Computed values

r2SCAN meta-GGA gives the (010) face of ordered Ga0.75Al0.25N (Pmn2_1) an ionization potential of 5.91 eV.
r2SCAN+rVV10 gives the (011) face of AgZn3InS5 (C222_1) an ionization potential of 5.91 eV.
r2SCAN meta-GGA predicts that the (11-1) surface of Tl2B2Se7 (C2/c) has an ionization potential of 4.91 eV.
r2SCAN meta-GGA predicts that the (001) surface of Ca2CdO3 (Cmcm) has an ionization potential of 4.58 eV.
r2SCAN+rVV10 predicts that the (001) face of CaC2-type BaO2 has an ionization potential of 4.64 eV.
r2SCAN meta-GGA predicts that the (10-11) surface of Zr2N2S (P-3m1) has an ionization potential of 5.32 eV.
r2SCAN meta-GGA predicts that the (110) face of MgGa2SiN4 (Pmn2_1) has an ionization potential of 5.16 eV.
r2SCAN meta-GGA predicts that the (010) face of perovskite CaTaO2N has an ionization potential of 4.41 eV.